hexagonal CsLuO2(0001) surface (P63/mmc) by r2SCAN+rVV10 -> E_vac − E_VBM (semilocal DFT) 1.67 eV, CBM depth below vacuum (semi-local functional) -1.30 eV
hexagonal Ti37S40 (P-6m2) by DFT-r2SCAN -> average volume per atom 15.5 Å³/atom
Ti2InN MAX phase(10-10) surface by DFT-r2SCAN -> electron work function 3.86 eV
Cu3Cd2Ga (R-3m) by DFT-r2SCAN -> net spin moment 0.00 Bohr magnetons per atom
Na2Mg5Al18O32F2 (R3m) by DFT-r2SCAN -> shear modulus G 57 GPa, elastic modulus 151 GPa
tetragonal PdSn2 (I41/acd), Vac_{Pd} (q = 0), Pd-rich growth conditions by DFT-r2SCAN -> formation energy E_f 1.51 eV
Hf16Zr7Ge8MoO64 (P-42m) by DFT-HSE06 -> theoretical band gap E_g 2.91 eV
monoclinic Cs8HfMo6O24 (C2/m) by DFT-HSE06 -> theoretical minimum direct energy gap 5.59 eV
orthorhombic K3TaO4 (Pnma) by r2SCAN+rVV10 -> net spin moment 0.00 Bohr magnetons per atom
tetragonal ZnInI3 (P42/nmc) by r2SCAN+rVV10 -> E_exfol 16.0 meV/Å^2
orthorhombic Ba12Mn23BeP24 (I222) by r2SCANh (remark: the magnetic order is undecided) -> net spin moment 0.08 Bohr magnetons per atom
orthorhombic CsY2CuTeSe3 (Cmcm) by r2SCAN+rVV10 -> net spin moment 0.00 Bohr magnetons per atom
Sn4Nb8W5O39 (P4), (100) surface by DFT-r2SCAN -> surface formation energy 0.77 J m⁻²
monoclinic ordered ZnSn0.5Si0.5N2 (Pc) by DFT-r2SCAN -> shear modulus G 92 GPa, elastic modulus 236 GPa
cubic NaCuS (P213) by PBEsol, with faces that a learned potential relaxed and DFT didn't -> formation energy of a 5 nm nanoparticle from MLIP-relaxed slabs (no DFT relaxation) -0.567 eV per atom
monoclinic ordered In0.5Ga0.5Te (Cm) by DFT-r2SCAN -> D_calc 5.24 g/cm3, decomposition energy (negative if stable) 18 meV per atom, atomisation energy per atom 2.89 eV per atom
orthorhombic CaCd3(OH)S3Cl(010) surface (Pmc21) by r2SCAN+rVV10 -> E_vac − E_VBM (semilocal DFT) 7.40 eV, CBM depth below vacuum (semi-local functional) 5.65 eV
hexagonal Pt4InSn3(11-20) surface (P63/mmc) by DFT-r2SCAN -> surface formation energy 1.17 J m⁻²
orthorhombic ZnBeTe2 (Pmn21), H_{i} by the study of a defect (r2SCAN, against HSE06's band edges) -> ΔH_f of the defect at E_F = E_VBM + E_g/2 in its most favorable growth limit 1.26 eV
orthorhombic AcAl2 (Imma) by DFT-r2SCAN -> D_calc 5.93 g/cm3, decomposition energy (negative if stable) 82 meV per atom, atomisation energy per atom 3.96 eV per atom, density of states at the Fermi energy 0.47 per eV per atom
cubic Li9Zn7N8 (F-43m) by DFT-r2SCAN -> shear modulus G 89 GPa, elastic modulus 214 GPa
SrRhO3 (Pnma), (001) surface by DFT-r2SCAN -> electron work function 5.10 eV
Nb5Ge3 (I4/mcm) by DFT-PBEsol -> net spin moment 0.00 Bohr magnetons per atom
triclinic V7S8 (P-1) by DFT-r2SCAN -> maximum on-site magnetic moment 2.22 μ_B, saturation magnetic polarisation J_s 0.00 T, min(E_non-FM) − E_FM -185 meV per magnetic atom
orthorhombic InSnI3 (Pnma) by r2SCAN+rVV10 -> formation enthalpy -0.51 eV per atom
monoclinic anhydrous magnesium sulfate (C2/m) by r2SCAN+rVV10 -> net spin moment 0.00 Bohr magnetons per atom
ScTe3 (P21/m) by r2SCAN+D4 -> net spin moment 0.00 Bohr magnetons per atom
rhombohedral Ta2MnAl3(10-11) surface (R-3m) by DFT-r2SCAN -> surface formation energy 2.14 J m⁻²
rhombohedral BaThP2 (R-3m) by DFT-HSE06 -> theoretical band gap E_g 0.81 eV
cubic NiPt(111) surface (Fd-3m) by DFT-r2SCAN -> adsorption energy of the undissociated H2O molecule with the r²SCAN meta-GGA -0.56 eV
NbNiSn (F-43m) by DFT-r2SCAN -> formation enthalpy -0.19 eV per atom
Ba2AgBiTe (P63/mmc) by r2SCAN+rVV10 -> shear modulus G 23 GPa, elastic modulus 57 GPa